crystal & space group & functional & result \\
\hline
LaRuGe & P4/nmm, tetragonal & r²SCAN & La-5d N(E$_F$) per eV per La atom 1.18; La-4f N(E$_F$) per eV per La atom 0.088; Ru-4d N(E$_F$) per eV per Ru atom 0.61; Ge-4s N(E$_F$) per eV per Ge atom 0.010; Ge-4p N(E$_F$) per eV per Ge atom 0.34 \\
Ca2NiAgN & P4/mmm & r²SCAN & Ca-3d N(E$_F$) per eV per Ca atom 0.36; Ni-3d N(E$_F$) per eV per Ni atom 0.41; Ag-4d N(E$_F$) per eV per Ag atom 0.016; N-2p N(E$_F$) per eV per N atom 0.23 \\
Ca2Ni6AlSi & R-3 & r²SCAN & Ca-3d N(E$_F$) per eV per Ca atom 0.23; Ni-3d N(E$_F$) per eV per Ni atom 0.75; Al-3p N(E$_F$) per eV per Al atom 0.32; Si-3p N(E$_F$) per eV per Si atom 0.52 \\
YPd$_6$Zn$_6$ & Immm, orthorhombic & r²SCAN & Y-4d N(E$_F$) per eV per Y atom 0.79; Pd-4d N(E$_F$) per eV per Pd atom 0.21; Zn-3d N(E$_F$) per eV per Zn atom 0.012 \\
Ho$_3$FeB$_7$ & Cmcm, orthorhombic & r²SCAN & Ho-5d N(E$_F$) per eV per Ho atom 0.35; Fe-3d N(E$_F$) per eV per Fe atom 0.43; B-2p N(E$_F$) per eV per B atom 0.070 \\
ZrCu$_2$ & P6/mmm, hexagonal & r²SCAN & Zr-4d N(E$_F$) per eV per Zr atom 0.88; Cu-3d N(E$_F$) per eV per Cu atom 0.075 \\
Mg$_2$TiIr$_3$ & Cmmm, orthorhombic & r²SCAN & Ti-3d N(E$_F$) per eV per Ti atom 0.27; Ir-5d N(E$_F$) per eV per Ir atom 0.21 \\
Ba$_3$Ga$_2$GeSi & Imm2, orthorhombic & r²SCAN & Ba-5d N(E$_F$) per eV per Ba atom 0.49; Ga-4s N(E$_F$) per eV per Ga atom 0.030; Ga-4p N(E$_F$) per eV per Ga atom 0.22; Ge-4s N(E$_F$) per eV per Ge atom 0.005; Ge-4p N(E$_F$) per eV per Ge atom 0.14; Si-3p N(E$_F$) per eV per Si atom 0.15 \\